Calculated properties

Task: estimate the r2SCAN meta-GGA result for a Ga atom (bonded to 4 O; 3.29 Å from the defect) at interstitial H (charge +1; as a hydroxyl; nearest metals Ga at 2.4 Å, Ga at 2.5 Å, Ga at 2.6 Å, Ga at 2.8 Å and Ga at 3.1 Å) in amorphous In-Ga-O with In:Ga = 1:5 (remark: such values missed their lab check; a learned potential made the glass; includes a lasting rearrangement of the glass).
Answer: C_Q (e²qQ/h) of ⁷¹Ga -28.4 MHz and electric-field-gradient (EFG) asymmetry η 0.75

Q: What does PBE0-D3(BJ)/SMD//B3LYP-D4 give for cleavage of the Ge-Ge linkage in the Ge cluster model GeH(GeH$_3$)(OH)-GeH$_3$ by aqueous HF together with H$_3$O⁺ (3 further explicit waters, etchant at 1 mol/L, its parts already together, associative path) (remark: this method missed its lab check)?
A: The ΔG(separated reactants → reactant complex) at 25 °C is 3.5 kJ mol⁻¹, the G$_{rel}$ of the Ge–F bond-forming, H-transfer transition state TS1 (25 °C, zero at separated reactants) is 16.3 kJ mol⁻¹, the ΔG for forming the first intermediate, an adduct, from the separate reactants at 25 °C is 13.4 kJ mol⁻¹, the Gibbs free energy of TS2 (Ge–Ge bond cleavage) relative to the separated reactants at 25 °C is 144.3 kJ mol⁻¹, the ΔG(separated reactants → Int2) at 25 °C, with the bond cleaved and a new substituent on the central atom is 140.3 kJ mol⁻¹ and the Gibbs free energy change from the separated reactants to the product complex at 25 °C is 7.3 kJ mol⁻¹.

Task: estimate the DFT (PBEsol) result for the band of the symmetric C-H stretch of CH3 bonded to N (mixed with the C-H stretch of CH3 bonded to N; the lower in wavenumber of 2 such; 4 modes per cell) at the reacting site after the step N-H* + Hf(NMe2)4 → N-Hf(NMe2)3* + HNMe2 on amorphous Si$_3$N$_4$ with 4.3 NH$_2$/nm² and 4.3 NH/nm² (1.2 nm² cell) (remark: such values missed their lab check in r2SCAN+rVV10; one small patch, and a learned potential made the glass; the product may have lower forms).
Answer: ω$_{harm}$ (intensity-weighted mean) 2845 cm-1

Q: What does r2SCAN+rVV10 give for a neutral Ge atom on Ga's site in (2×2) reconstruction of clean GaAs(111)B (1.66 nm² cell) (remark: this method missed its lab check; a structure isn't fully relaxed; includes a rearrangement of the surface)?
A: The segregation energy from layer 6 to layer 4, negative if favorable is -0.08 eV.

Task: estimate the r2SCAN-D4/SMD//B3LYP-D4 result for P–O bond cleavage in PH(O)(OCH$_2$CH$_3$)-OCH$_2$CH$_3$ via acid hydrolysis with H$_3$O⁺ in water (3 further explicit waters, etchant at 1 mol/L, associative path) (remark: this method missed its lab check; probably too high, as the hydronium must stay beside the bond).
Answer: log10 of the pseudo-first-order Eyring rate constant per bond in s⁻¹ at 25 °C and 1 mol/L etchant -7.7

Task: estimate the r2SCAN on HSE06 geometries result for Be$_{Ga}$–V$_{Ga}$ in GaN (charge -2, spin 1, about C1 symmetry, nucleus: Ga with 4 N at 1.93 to 1.97 Å, 1.93 Å from the atom with the most spin) (remark: the isotropic part lacks core polarization; in a test radical the isotropic part was over 25% off the all-electron value).
Answer: A$_{iso}$(⁶⁹Ga) -60.7 MHz and ⁶⁹Ga anisotropic hyperfine parameter b (A∥ = a + 2b) 2.09 MHz

Task: estimate the HSE06 hybrid DFT result for an N dangling bond backed by two Si and one Al, with the N replaced by Se, near the Si$_3$N$_4$/polar Al$_{0.25}$Ga$_{0.75}$N interfaces (1.1 Å into the amorphous Si3N4 from interface 1, the metal face, (0001), of Al0.25Ga0.75N against Si3N4) (remark: one site in one model; a metastable level; the glass itself may hold the carrier; the carrier is trapped on other atoms nearby; this method missed its lab check).
Answer: energy of the +1/0 transition level relative to the valence-band edge of Al$_{0.25}$Ga$_{0.75}$N 0.96 eV

Q: What does r2SCAN meta-GGA give for La$_{Al}$–V$_{Al}$ in alpha-Al$_2$O$_3$ (#167) (charge -3) (remark: such values missed their lab check)?
A: The initial-state ΔBE(O 1s) vs. defect-free crystal (single atom at r = 2.9 Å from defect center) is -2.50 eV, the initial-state ΔBE(O 1s) vs. defect-free crystal (single atom at r = 3.1 Å from defect center) is -1.72 eV, the initial-state ΔBE(O 1s) vs. defect-free crystal (single atom at r = 3.5 Å from defect center) is -2.39 eV, the initial-state ΔBE(O 1s) vs. defect-free crystal (single atom at r = 4.0 Å from defect center) is -1.34 eV, the initial-state ΔBE(O 1s) vs. defect-free crystal (single atom at r = 4.2 Å from defect center) is -2.13 eV and the initial-state ΔBE(O 1s) vs. defect-free crystal (single atom at r = 4.4 Å from defect center) is -2.13 eV.

Q: What does LAK on r2SCAN geometries give for an O atom (bonded to 4 Zn; 3.34 Å from the defect) at an O vacancy holding one H (charge +1; as H on metal; the missing O was bonded to 4 Zn; nearest metals Zn at 1.7 Å, Zn at 2.0 Å, Zn at 2.2 Å, Zn at 2.7 Å and Zn at 3.2 Å) in amorphous Ga-Zn oxide (Ga:Zn = 1:2) (remark: such values missed their lab check; a learned potential made the glass)?
A: The oxygen-17 quadrupolar coupling C_Q is -2.55 MHz.

Q: What does LAK on r2SCAN geometries give for a Ga atom (bonded to 4 O; 3.11 Å from the defect) at an O vacancy with one H 2.5 Å away (charge -1; as H on metal; the missing O was bonded to 3 In; the metals nearest to the vacant site are In at 1.6 Å, In at 1.9 Å, In at 2.2 Å, Ga at 3.2 Å and In at 3.5 Å) in amorphous In-Ga oxide (In:Ga = 1:1) (remark: such values missed their lab check; a learned potential made the glass; metals trap two of the electrons, and in HSE06 such forms are almost never as stable as charge +1)?
A: The C_Q (e²qQ/h) of ⁷¹Ga is 14.7 MHz.

Task: estimate the LAK on r2SCAN geometries result for a Ga atom (bonded to 4 O; 2.55 Å from the defect) at interstitial H (charge -1; as H on metal; nearest metals In at 1.7 Å, Ga at 1.8 Å, Ga at 2.5 Å, Zn at 3.1 Å and Ga at 3.4 Å) in amorphous phase of In-Ga-Zn-O with 1:2:1 cation stoichiometry (remark: such values missed their lab check; a learned potential made the glass; usually not the lowest form at this charge; includes a lasting rearrangement of the glass).
Answer: C_Q (e²qQ/h) of ⁷¹Ga 19.1 MHz

Task: estimate the PBEsol ΔSCF on r2SCAN+rVV10 geometries result for a surface Hf atom (bonded to 6 O; 0.8 Å below the adsorbate-free surface's top heavy atom) beside intact adsorbed SiMe3(NHSiMe3) on bare monoclinic HfO2(001) (coverage 0.95 per nm²) (remark: its lab check passed, but had no case like this; the surface is metastable, as it has a lower form; at best metastable, as a reacted form is lower; a bond of the surface opens; less sure for a transition metal in a compound).
Answer: ΔBE(Hf 4f7/2) vs. the substrate peak -0.23 eV

Q: What does HSE06 hybrid DFT give for Ca$_{Y}$–Hf$_{Y}$ in cubic Y$_2$O$_3$ (charge +1, spin 1/2, on the Y site with 6 O at a mean 2.28 Å and the Y site with 6 O at a mean 2.28 Å, about C1 symmetry, nucleus: O with 4 Y at 2.22 to 2.37 Å, 2.99 Å from the atom with the most spin)?
A: The ¹⁷O isotropic hyperfine coupling constant is -6.71 MHz, the ¹⁷O dipolar hyperfine coupling T (A∥ = a$_{iso}$ + 2T) is -7.15 MHz, the ¹⁷O C$_Q$ is 1.03 MHz, the EFG asymmetry (V$_{xx}$ − V$_{yy}$)/V$_{zz}$ is 0.46, the integrated spin magnetization in the atom's Voronoi volume is 0.040 electrons and the integrated s spin density inside the atomic PAW sphere is 0.001 electrons.

Task: estimate the PBEsol ΔSCF on r2SCAN geometries result for Al$_{Ge}$–Si$_{Ge}$ in alpha-quartz GeO$_2$ (charge -1, atom: Al with 4 O at 1.74 to 1.75 Å, part of the defect) (remark: such values missed their lab check, which had only other elements).
Answer: Al 2p BE shift referenced to the aluminum-on-germanium defect with charge -1 0.04 eV

Task: estimate the PBE0-D3(BJ)/SMD//B3LYP-D4 with no outer waters result for the aqueous equilibrium [Hf(C6H4O2)(OH)2(H2O)2] + C6H6O2 ⇌ [Hf(C6H4O2)2(H2O)3] + H2O (ligand, in any protonation state: catecholate) (remark: not checked against measurements, and ωB97M-V/SMD's mean absolute error on binding constants is 9.3 log units).
Answer: log K at 25 °C 2.0

Q: What does HSE06 hybrid DFT give for Sc on Al's site next to a vacancy of N in wurtzite AlN (P63mc) (charge +2, spin 1/2, about Cs symmetry, nucleus: Al with 3 N at 1.82 to 1.84 Å, 3.43 Å from the atom with the most spin) (remark: the isotropic part lacks core polarization)?
A: The ²⁷Al Fermi contact coupling A$_{iso}$ is -8.15 MHz and the ²⁷Al anisotropic hyperfine constant b (A∥ = a + 2b) is 1.85 MHz.

Task: estimate the r2SCAN meta-GGA result for an O atom (bonded to 4 In; 3.06 Å from the defect) at interstitial H (charge -1; as a hydroxyl; nearest metals In at 2.5 Å, In at 2.6 Å, In at 2.8 Å, In at 2.9 Å and In at 3.3 Å) in amorphous In-Zn oxide (In:Zn = 1:2) (remark: such values missed their lab check; a learned potential made the glass; metals trap two of the electrons, and in HSE06 such forms are almost never as stable as charge +1; includes a lasting rearrangement of the glass).
Answer: oxygen-17 quadrupolar coupling C_Q -2.49 MHz and electric-field-gradient (EFG) asymmetry η 0.84

Q: What does r2SCAN meta-GGA give for Al on Sc's site next to a vacancy of O in cubic Sc2O3 (Ia-3) (charge +1, C1 symmetry, atom: the defect's Al, with 5 O as neighbours)?
A: The highest local vibrational mode (LVM) frequency with only this atom allowed to move is 429 cm-1, the middle principal Einstein frequency of the atom with the rest of the lattice held fixed is 403 cm-1 and the lowest principal Einstein frequency of the atom with the rest of the lattice held fixed is 352 cm-1.

Q: What does harmonic transition-state theory on rev-vdW-DF2 give for CH$_3$CH$_2$OH(ads) → CH$_3$CHOH(ads) + H(ads) on Rh(111) with 1.3 nm⁻² of preadsorbed hexafluoroacetylacetonate (1.57 nm² cell, hfac: hexafluoroacetylacetonate) (remark: this method missed its lab check on clean surfaces' barriers)?
A: The log10 k$_{fwd}$ (s⁻¹) at 200 °C is 5.7, the log10 k$_{fwd}$ (s⁻¹) at 300 °C is 7.0, the log10 k$_{fwd}$ (s⁻¹) at 400 °C is 7.8 and the log10 of the reverse rate constant in s⁻¹ at 300 °C, per site at unit coverages is 6.5.

Q: What does r2SCAN meta-GGA give for an O atom (bonded to 2 In and 2 Ga; to 2 In and 1 Ga without the defect; 2.53 Å from the defect) at an O vacancy holding two H (charge 0; as two H on metals; the missing O was bonded to 2 In and 2 Ga; nearest metals In at 1.9 Å, Ga at 2.1 Å, In at 2.1 Å, Ga at 2.9 Å and Ga at 3.4 Å) in amorphous In-Ga-O with In:Ga = 2:1 (remark: such values missed their lab check; a learned potential made the glass; includes a lasting rearrangement of the glass)?
A: The oxygen-17 quadrupolar coupling C_Q is 4.10 MHz and the electric-field-gradient (EFG) asymmetry η is 0.38.

Task: estimate the r2SCAN+rVV10 result for polar o-HfO$_2$ with 6.25% of the cations replaced by La, placed by filling adjacent cation planes normal to its b axis in turn, and 1.56% of the O sites vacant for compensation (stress-free, Hf30La2O63 cell).
Answer: effective coordination number (ECN) of La 6.8, mean bond length around La 2.400 Å, effective coordination number (ECN) of Hf 6.6, mean bond length around Hf 2.129 Å, effective coordination number (ECN) of O 3.3 and mean bond length around O 2.134 Å

Q: What does r2SCAN meta-GGA give for Zn at the Σ27 (115)[1-10] symmetric tilt grain boundary in fcc Cu (substituting for Cu, 1.0 solute atoms per nm²) (remark: may depend on the cell's size)?
A: The shortest Zn–Cu interatomic distance is 2.54 Å, the Bader charge of the Zn solute is 0.27 e and the extra boundary-normal displacement of the grains compared with the clean boundary (positive = expansion) is 0.02 Å.

Q: What does r2SCAN-D4//ωB97X-D3(BJ) give for the gas-phase protolysis WHCp2F + HF → WCp2F2 + H2 (remark: the same calculation in ωB97M-V missed its lab check on activation energies; DFT didn't confirm the whole path; part of the path wasn't followed, so the barrier may be higher)?
A: The 298 K enthalpy of the transition structure on the singlet PES relative to infinitely separated reactants is 122.9 kJ mol⁻¹.

Q: What does HSE06 on r2SCAN geometries give for a Ga atom (bonded to 4 O; 2.45 Å from the defect) at interstitial H (charge +1; as a hydroxyl; nearest metals Ga at 2.4 Å, Zn at 2.5 Å, Ga at 2.6 Å, Zn at 3.1 Å and Zn at 3.1 Å) in amorphous Ga-Zn-O with Ga:Zn = 1:1 (remark: such values missed their lab check; a learned potential made the glass; includes a lasting rearrangement of the glass)?
A: The C_Q (e²qQ/h) of ⁷¹Ga is 14.7 MHz.

Q: What does LAK on r2SCAN geometries give for an O atom (bonded to 1 Ga and 3 Zn; 3.56 Å from the defect) at an O vacancy (charge 0; the missing O was bonded to 1 Ga and 3 Zn; nearest metals Ga at 1.4 Å, Zn at 1.7 Å, Zn at 2.0 Å, Zn at 2.3 Å and Zn at 3.4 Å) in amorphous Ga-Zn-O with Ga:Zn = 1:5 (remark: such values missed their lab check; a learned potential made the glass)?
A: The oxygen-17 quadrupolar coupling C_Q is 2.78 MHz.

Q: What does binary-encounter-Bethe (BEB) theory on G0W0 levels//ωB97X-D3(BJ) give for gaseous 1,4-C6H4F2 (name: 1,4-difluorobenzene) (remark: not checked against measurements)?
A: The E(σ$_{max}$) for electron-impact ionization is 86 eV.

Task: estimate the LC-ωPBE-D3(BJ)/SMD//B3LYP-D4 result for Si-N bond breaking by OH⁻(aq) in SiCN modeled as a SiF$_3$-NHSi(CH$_3$)$_3$ cluster (3 further explicit waters, etchant at 1 mol/L, associative path) (remark: this method missed its lab check; in ωB97M-V/SMD it lies below a neighboring minimum, so is no barrier from that side).
Answer: free energy of the H-transfer transition state TS3 relative to the isolated reactants at 25 °C -21.9 kJ mol⁻¹

Q: What does transition-state theory on RPBE with PBEsol's prefactor give for an individual Pd adatom at the Hf(0001) B-step with triangular microfacets (remark: the same calculation in r2SCAN+rVV10 missed its lab check on barriers; the program warned about an electronic state)?
A: The periphery-diffusion hopping rate per path along the foot of the step at 25 °C is 4.7e+09 s⁻¹, the periphery-diffusion hopping rate per path along the foot of the step at 100 °C is 1.4e+10 s⁻¹ and the periphery-diffusion hopping rate per path along the foot of the step at 250 °C is 5e+10 s⁻¹.

Q: What does transition-state theory on r2SCAN+rVV10 give for the reaction ZnEt2 → ZnEt* + Et* (dissociative adsorption) on adsorbate-free Ag(111) (1.15 nm² cell) (remark: this method missed its lab check on barriers)?
A: The log10 of the rate coefficient in s⁻¹ for crossing the barrier out of the adsorbed state at 100 °C is 7.0, the log10 of the rate coefficient in s⁻¹ for crossing the barrier out of the adsorbed state at 200 °C is 8.1, the log10 of the rate coefficient in s⁻¹ for crossing the barrier out of the adsorbed state at 300 °C is 8.9 and the log10 of the rate coefficient in s⁻¹ for crossing the barrier out of the adsorbed state at 400 °C is 9.4.

Q: What does DD-r2SCAN give for B$_{Mg}$–Ga$_{Mg}$ in MgO (in its lowest form at each charge) (remark: not checked against measurements)?
A: The trap level E$_t$ − E$_v$ (+2/0) is 6.45 eV, the pressure coefficient of ε(+2/0) − E$_V$ is 36 meV/GPa and the linear pressure coefficient of E$_{CBM}$ − ε(+2/0) is 29 meV/GPa.

Q: What does DFT (PBEsol) give for Mo diffusion along the coincidence interface of Ru(0001) with N-terminated TiN(111) (matched at 16:13 surface cells, rotated by 13.9°, TiN strained by 0.3% and 0.3%) (remark: the same calculation in r2SCAN missed its lab check; an idealized interface)?
A: The migration barrier of the Mo_Ru–V_Ru complex in the [2$\bar{1}$$\bar{1}$0] direction is 2.88 eV and the migration barrier of the Mo_Ru–V_Ru complex in the [01$\bar{1}$0] direction is 2.88 eV.

Q: What does ωB97M-V//r2SCAN+rVV10 give for the reaction Mg (adatom) + Ga (top layer) → Mg (top layer) + Ga (adatom) (an adatom's exchange into the top layer) on clean GaP (110) (1.25 nm² cell) (remark: not checked against measurements)?
A: The reaction energy is 0.08 eV.